Simulation summary

| Compound | Symmetry | System | Functional | Remark | Result |
|---|---|---|---|---|---|
| monoclinic gallium aluminum nitride (Ga5AlN6) | Cm, No. 8 | neutral V_N (site 1 of 6), 36-atom cell, from the pure elements | LDA | doubtful: it includes the strain energy of another functional's geometry | defect formation energy 5.42 eV |
| trigonal ordered Ge0.875Sn0.125 | P3m1, No. 156 | neutral V_Sn, under +3% of biaxial strain in the (0001) plane, 32-atom cell | PBE | - | average outward displacement of the defect's nearest neighbors -0.190 Å; largest displacement of a host atom 0.293 Å |
| monoclinic Hf2TiSi3C6 | Cm, No. 8 | - | PBE | - | average bond length from Hf to its 4 closest atoms 2.136 Å; average bond length from Ti to its 4 closest atoms 2.031 Å |
| rhombohedral Al4P2AsSb | R3m, No. 160 | Se_Sb, 1 in 4 | r2SCAN | - | ΔE_sub -0.65 eV |
| orthorhombic In3Al2As2Sb3 (100) | Imm2, No. 44 | 6.7 Å film | rev-vdW-DF2 | doubtful: it includes the strain energy of another functional's geometry | surface formation energy 0.59 J/m2 |
| orthorhombic zirconium titanium nitride (ZrTi2N3) | Immm, No. 71 | (001) face, 4.6 Å film | r2SCAN | - | surface formation energy 3.19 J/m2 |
| CuZnO2 | R3m | - | vdW-DF-cx | - | density of states within about 0.4 eV of the Fermi energy 0.648 states/eV per atom |
| cubic ordered Sn0.125Si0.375Ge0.5 | P-43m, No. 215 | neutral Si_Ge, 32-atom cell, from the pure elements | LDA | - | defect formation energy 0.05 eV |